{"compound": "Hf1 O4 Zr1", "space_group": "Pc", "system": "complex of a titanium dopant on a hafnium site and hydrogen in an interstitial position, polar orthorhombic phase, Hf and Zr in alternate (001) planes, charge -2, spin 1/2, about C1 symmetry, nucleus: Hf with 1 H at 1.98 Å and 7 O at 2.06 to 2.49 Å, 3.61 Å from the atom with the most spin", "method": "DD-PBE0 on HSE06 geometries", "net spin on the atom (in its Voronoi cell) [electrons]": 0.001}
{"compound": "4H-SiC", "space_group": "P63mc", "system": "O on C's site next to Ti on Si's site, 4H polytype, charge +1, spin 1/2, on the hexagonal site of C and the quasi-cubic site of Si, about Cs symmetry, nucleus: Si with 4 C at 1.85 to 1.91 Å, 3.23 Å from the atom with the most spin, mean of 2 alike", "method": "DD-PBE0 on HSE06 geometries", "net spin on the atom (in its Voronoi cell) [electrons]": 0.007}
{"compound": "diamond-cubic Ge", "space_group": "Fd-3m", "system": "C on Ge's site next to a vacancy of Ge, at the measured lattice, charge -1, spin 1/2, about Cs symmetry, nucleus: Ge with 4 Ge at 2.45 Å, 6.42 Å from the atom with the most spin, mean of 2 alike", "method": "r2SCAN on HSE06 geometries", "remark": "sensitive to the k-mesh", "net spin on the atom (in its Voronoi cell) [electrons]": 0.009}
{"compound": "zincblende SiGe", "space_group": "F-43m", "system": "manganese dopant on a silicon site, an ordered alloy, charge +1, spin 1, about Td symmetry, nucleus: Si with 4 Ge at 2.40 Å, 6.8 Å from the atom with the most spin, mean of 12 alike", "method": "DD-PBE0 on HSE06 geometries", "remark": "may be spin-contaminated", "net spin on the atom (in its Voronoi cell) [electrons]": -0.002}